First-principles data

PET-OMAD-S (machine-learned potential) run on hexagonal close-packed Al, +3.6% shear strain between [1-100] and [0001] finished: lowest q = 0 optical phonon frequency ν_opt (minus sign if imaginary) = 136.8 1/cm
vdW-DF-cx run on trigonal In3Rh2 (#164) finished: lowest q = 0 optical phonon frequency ν_opt (minus sign if imaginary) = 101.9 1/cm
DFT (r2SCAN) run on hexagonal AsLaSb (#187) (remark: doubtful) finished: average band velocity magnitude at EF = 6.967 10⁵ m/s
PET-MAD-S 1.6 (machine-learned potential) run on Pt2Ni2CuRu3 (Fmmm), +1% biaxial strain in the (001) plane finished: atomic volume = 13.1 Å³ per atom
PBE0 run on monoclinic AgLuS2 (#5) finished: calculated direct band gap = 4.066 eV
DFT-PBEsol run on monoclinic BrCCa2IN2 (#8) finished: θD from the mean sound velocity = 218.6 K
DFT-PBEsol run on monoclinic Hf2S6Zr (#8) finished: atomic volume = 21.8 Å³ per atom
DFT (LDA) run on CdBe6S7 (R3m) (remark: doubtful: it includes the strain energy of another functional's geometry) finished: E_f = -1.05 eV per atom
mBEEF run on trigonal CoCu2InPd (#156), on the lattice of CoPdAu2In finished: calculated VBM–CBM gap = 0.00 eV
r2SCAN+D3(BJ) run on monoclinic OSSb2Te (#12) finished: E_f = -0.62 eV per atom
WC run on trigonal LiScSe2 (#164) (remark: doubtful: it includes the strain energy of another functional's geometry) finished: E_f = -1.62 eV per atom
DFT (r2SCAN) run on tetragonal Ga4Hf4MoV3 (#121) finished: density = 10.20 g/cm^3, mean nearest-neighbour distance = 2.652 angstrom, lattice constant a = 5.251 angstrom, c-axis length = 14.66 angstrom, average distance from V to its 8 nearest neighbors = 2.625 angstrom, average distance from Mo to its 8 nearest neighbors = 2.642 angstrom
DFT-PBEsol run on hexagonal Al6Ga2Ru (#189) finished: atomic volume = 15.8 Å³ per atom
DFT (r2SCAN) run on monoclinic Li3PSSe3 (#8) finished: calculated direct band gap = 2.466 eV
GFN1-xTB (tight binding) run on orthorhombic AsGa4P3 (#25) (remark: without LO-TO splitting) finished: highest phonon wavenumber at q = 0 (without LO–TO splitting) = 332 1/cm
r2SCAN+SOC run on tetragonal GaInLi2Se4 (#121) finished: E_f = -1.04 eV per atom
DFT-PBEsol run on orthorhombic GeS2 (#43), +1.5% shear strain between [001] and [010] finished: strain energy per atom = 0.111 meV per atom, shear stress = 0.084 GPa
hybrid DFT (HSE06) run on YZrIr2Al (I-4m2), -2.4% uniaxial strain along [001] (remark: without LO-TO splitting) finished: highest phonon wavenumber at q = 0 (without LO–TO splitting) = 333 1/cm
PET-OMat-S (machine-learned potential) run on orthorhombic BaMgO2 (#62) finished: θD from the mean sound velocity = 362.4 K
AM05 run on Al4NAs2P (R3m) (remark: doubtful: it includes the strain energy of another functional's geometry) finished: E_f = -0.37 eV per atom
PET-MAD-S 1.6 (machine-learned potential) run on hexagonal PdScSi (#194) finished: E_f = -0.96 eV per atom
v2-sregTM run on Mg3ZnSi2O8 (R-3m) (remark: doubtful) finished: hole conductivity effective mass (directional harmonic mean) = 1.400 m_e
hybrid DFT (HSE06) run on rhombohedral BiFeLa3 (#160), -2% biaxial strain in the (0001) plane finished: atomic volume = 28.4 Å³ per atom
SCAN run on tetragonal Ba2H2Se (#139) finished: atomic volume = 24.4 Å³ per atom
hybrid DFT (HSE06) run on tetragonal zircon BiO4V (#141), +2.25% biaxial strain in the (001) plane finished: calculated direct band gap = 4.112 eV, strain energy per atom = 7.520 meV per atom, mean in-plane stress σ∥ (positive = tensile) = 3.516 GPa
PET-OMat-S (machine-learned potential) run on orthorhombic AlAsGa4Sb4 (#44) finished: Hill-averaged shear modulus GH = 30.13 GPa, Hill-averaged Young's modulus = 74.54 GPa, Voigt-Reuss-Hill Poisson ratio ν_VRH = 0.237, Vickers hardness (empirical model) = 4.549 GPa, longitudinal wave velocity of the polycrystalline aggregate = 4.179 km s⁻¹, S-wave velocity of the polycrystalline material = 2.453 km s⁻¹
PET-OMat-S (machine-learned potential) run on cubic F6MoNaTl2 (#225), -1% biaxial strain in the (111) plane finished: lowest q = 0 optical phonon frequency ν_opt (minus sign if imaginary) = -42.02 1/cm
r2SCANh run on hexagonal CdLiSb (#186) finished: calculated VBM–CBM gap = 0.92 eV
DFT (r2SCAN) run on cubic AsBa2LuO6 (#225) finished: CBM effective mass = 0.39 m_e
PET-OMAD-S (machine-learned potential) run on Cs2PtCl2Br2 (Pmm2), -3% biaxial strain in the (001) plane finished: lowest q = 0 optical phonon frequency ν_opt (minus sign if imaginary) = 50.27 1/cm
DFT (LDA) run on Nb6RuIr (Pm-3) finished: atomic volume = 16.2 Å³ per atom
DFT-PBEsol run on tetragonal BiCdFSr (#129), -1% uniaxial strain along [110] finished: lowest q = 0 optical phonon frequency ν_opt (minus sign if imaginary) = 38.20 1/cm